First-principles data

compound; symmetry; system; method; remark; result
gaseous NbF3; -; 10 Pa in 100 Pa of N2; unimolecular rate theory on ωB97M-V//PBE0-D3(BJ); "this method missed its lab check on main-group rates; a ground state's spin is unsure"; "log10 of an upper bound on the total one-step unimolecular decomposition rate in s⁻¹ (100 °C) -62.7; log10 of an upper bound on the total one-step unimolecular decomposition rate in s⁻¹ (200 °C) -46.7; log10 of an upper bound on the total one-step unimolecular decomposition rate in s⁻¹ (300 °C) -36.3; log10 of an upper bound on the total one-step unimolecular decomposition rate in s⁻¹ (400 °C) -29.0"
bismuth-doped germanium (Fd-3m) with a substitutional dopant concentration of 6.8×10²⁰ cm⁻³ (1.56 at.%); -; periodic array of neutral dopants, at the undoped r2SCAN lattice; r2SCAN meta-GGA; rough, as the carriers share unlike valleys; "mean linear lattice strain if the cell were freed 0.528 %; linear lattice strain per dopant density 7.73 Å³"
amorphous SiO2 film surface with an areal OH density of 4.1/nm²; -; butyl(dimethylamino)dimethylsilane adsorbed, 1.45 nm² cell; transition-state theory on r2SCAN+rVV10; "not checked against measurements; one patch of a glass that a learned potential made; the slab has a lower form"; "Arrhenius activation energy of molecular desorption (250 °C) 1.15 eV; log10 of the prefactor of molecular desorption in s⁻¹ (250 °C) 19.7; log10 of the rate constant of molecular desorption in s⁻¹ (150 °C) 6.0; log10 of the rate constant of molecular desorption in s⁻¹ (250 °C) 8.6; log10 of the rate constant of molecular desorption in s⁻¹ (350 °C) 10.4; log10 of the rate constant of molecular desorption in s⁻¹ (450 °C) 11.6"
a-InGaZnO (In:Ga:Zn = 2:3:1); -; O atom (bonded to 1 In and 2 Ga at 1.80 to 2.19 Å), defect-free, quenched sample 1; r2SCAN with semicore states; "such values missed their lab check; a learned potential made the glass"; quadrupole coupling C_Q of ¹⁷O 4.38 MHz
gaseous TaO(OMe)2; -; name: dimethoxooxotantalum; ωB97M-V//ωB97X-D3(BJ); -; "Ta 5d share of the orbital emptied by vertical ionization 56 %; Ta 6s share of the orbital emptied by vertical ionization 36 %; O 2p share of the orbital emptied by vertical ionization 4 %; share of the orbital emptied by vertical ionization that lies outside the free atoms' occupied shells 4 %; root-mean-square radius of the orbital emptied by vertical ionization 1.5 Å"
the gas-phase reaction MgCp2(OMe2) → MgCp2 + Me2O; -; -; PBE0-D3(BJ); -; "Mg-O distance to the leaving ligand in the reactant 2.207 Å; total Wiberg-Mayer bond order to the leaving ligand 0.11; relaxed force constant of the bond that breaks 29 N/m; Bader charge on the leaving ligand in the reactant -0.02 e; electronic dissociation energy to unrelaxed fragments 60 kJ/mol"
bare W(110) surface; -; "O atom (in MoO2; bonded to Mo, and to 3 W of the surface; one of 2 alike) of the adsorbed product of the step MoO2Cl* → MoO2* + Cl* (earlier: MoO2Cl2 dissociates at its bond to Cl), coverage 0.88 per nm²"; r2SCAN ΔSCF on r2SCAN+rVV10 geometries; "its lab check passed, but had no case like this; the product may have lower forms"; core-level O 1s binding energy (from the Fermi level, calibrated to one measured line) 530.86 eV
TiBr3/γ-TiAl(110) (Al-terminated); -; -; rev-vdW-DF2; this method missed its lab check; "adsorption energy (negative if bound) -2.85 eV; formation energy (against Ti(s), HBr(g) and H2(g)) -5.57 eV"
gas-phase dissociation B(NMe3) → B + NMe3; -; -; r2SCAN-D4//ωB97X-D3(BJ); not checked against measurements; bond dissociation energy at 0 K 1.11 eV
H substitutional at the S site of freestanding single-layer 1T-ZrS2; -; -; r2SCAN+rVV10; "a shallow level, mostly set by the cell's size; depends on the cell's size; such values missed their lab check"; "transition level above valence band (+1/0) 1.33 eV; transition level below conduction band (+1/0) 0.20 eV; transition level relative to the vacuum level (+1/0) -5.46 eV"
HN(CH3)2(ads) on IrAl(110) with Al/Ir termination; -; -; r2SCAN+rVV10//rev-vdW-DF2; the same calculation in rev-vdW-DF2 missed its lab check; "adsorption energy (negative if bound) -1.29 eV; formation energy (against CH4(g), NH3(g) and H2(g)) 0.82 eV"
amorphous InGaZnO4 (a-InGaZnO4); -; "Ga atom (bonded to 4 O; 3.93 Å from the defect) at an O vacancy holding one H (charge +1; as H on metal; the missing O was bonded to 1 In, 1 Ga and 2 Zn; nearest metals Ga at 1.9 Å, In at 2.3 Å, Zn at 2.6 Å, Zn at 3.1 Å and In at 3.6 Å)"; HSE06 on r2SCAN geometries; "such values missed their lab check; a learned potential made the glass; includes a lasting rearrangement of the glass"; quadrupole coupling C_Q of ⁷¹Ga 14.9 MHz
the aqueous oxidation of the Si-C bond of Si(OH)3-CH3 (a cluster model of a low-k organosilicate) by H2SO5; -; 3 further explicit waters, etchant at 1 mol/L, its parts already together, multistep oxidation; LC-ωPBE-D3(BJ)/SMD//B3LYP-D4; this method missed its lab check; "Gibbs energy barrier at 25 °C (largest rise from the reactants or any minimum reached first) 179.4 kJ/mol; log10 of the Eyring rate per bond in s⁻¹ (25 °C, 1 mol/L of preassociated etchant) -18.6"
a-InGaZnO (In:Ga:Zn = 2:1:1); -; "O atom (bonded to 3 In and 1 Ga; to 3 In without the defect; 2.67 Å from the defect) at interstitial H (charge -1; as H on metal; nearest metals In at 1.9 Å, In at 1.9 Å, In at 2.9 Å, Zn at 3.3 Å and Ga at 3.4 Å)"; HSE06 on r2SCAN geometries; "such values missed their lab check; a learned potential made the glass; usually not the lowest form at this charge"; quadrupole coupling C_Q of ¹⁷O 4.20 MHz
reaction Rh(CH2CHCHCH2)(Cp)* → Rh(CH2CHCHCH2)* + (Cp)* on Rh(211); -; -; RPBE//rev-vdW-DF2; this method puts whole depositions too far uphill; reaction energy (each species adsorbed separately) -1.53 eV
amorphous In-Ga-Zn oxide (In:Ga:Zn = 4:2:3); -; "Zn atom (bonded to 4 O; 3.49 Å from the defect) at an O vacancy holding one H (charge +1; as H on metal; the missing O was bonded to 1 In, 1 Ga and 2 Zn; nearest metals Ga at 1.7 Å, Zn at 2.1 Å, In at 2.5 Å, Zn at 2.8 Å and Zn at 3.5 Å)"; r2SCAN meta-GGA; "not checked against measurements; a learned potential made the glass; without the cell's charged background, about 0.2 eV higher per unit of positive charge; with the core hole its sign may differ"; "initial-state Zn 1s binding-energy shift (relative to its element's mean in the defect-free film) -0.26 eV; initial-state Zn 1s binding-energy shift (relative to the same atom without the defect) -0.01 eV"
gas-phase insertion reaction of SiH2 with IrCl3 giving Ir(SiH2Cl)Cl2; -; -; ωB97X-D3(BJ); -; "Ir-Cl distance (reacting bond in the first reactant) 2.18 Å; Ir-Cl Mayer bond order (reacting bond in the first reactant) 1.14; Hirshfeld charge on the Ir in the first reactant 0.28 e"
CuAl; C2/m; Si dopant on a Cu site, the 4i Cu site whose nearest neighbor is Al at 2.49 Å, cell with β = 125°; PBEsol + defect scattering theory; not checked against measurements; residual resistivity in the dilute limit (averaged over directions) 7.24 μΩ cm per at.%
Σ3 asymmetric tilt grain boundary in face-centred cubic aluminum that joins an (11-1) plane to an (-1-15) plane about the [1-10] tilt axis; -; -; r2SCAN + Landauer transport; this method missed its lab check; "specific resistance 0.239 fΩ m²; mean electron reflection probability (incident from the (11-1) grain) 23.6 %; mean electron reflection probability (incident from the (-1-15) grain) 27.1 %; Landauer conductance per area 1.062 ×10¹⁵ S/m²"
corundum (aluminum(III) oxide); -; F-F pair (F_O–F_O), in its lowest form at each charge; r2SCAN meta-GGA; not checked against measurements; "transition level above valence band (0/-2) 6.94 eV; pressure coefficient of the transition level's height above the valence band (0/-2) 13 meV/GPa; pressure coefficient of the transition level's depth below the conduction band (0/-2) 36 meV/GPa"
*H2O → *OH + *H over Cu(111); -; -; optB88-vdW//rev-vdW-DF2; not checked against measurements; reaction energy (each species adsorbed separately) 0.02 eV
CHCCHCC* → CCCHCC* + H* on Al/Ni-terminated NiAl(110); -; -; r2SCAN+rVV10//rev-vdW-DF2; not checked against measurements; reaction energy (each species adsorbed separately) 0.07 eV
W_Ga point defect close to the interface of amorphous HfO2 on amorphous InGaZnO4; -; 2.8 Å into the amorphous InGaZnO4 from interface 1; HSE06 hybrid DFT; "one site in one model; one charge is only metastable; the glass itself may hold the carrier; this method missed its lab check"; "transition level above valence band of amorphous InGaZnO4 (+3/+2) 2.83 eV; transition level above valence band of amorphous InGaZnO4 (+3/+1) 2.68 eV"
the first intermediate in the aqueous cleavage of the Si-O bond of Si(OH)3-OH by HF2⁻ with NH4⁺; -; "3 further explicit waters, etchant at 1 mol/L, its parts already together, associative path; at this point: adduct"; ωB97M-V/SMD//B3LYP-D4; -; "Si-O Wiberg bond order (bond to the leaving group) 0.54; intrinsic atomic orbital charge on the central Si 1.92 e; intrinsic atomic orbital charge on the leaving O -0.87 e; Si-F Wiberg bond order (new bond) 0.48"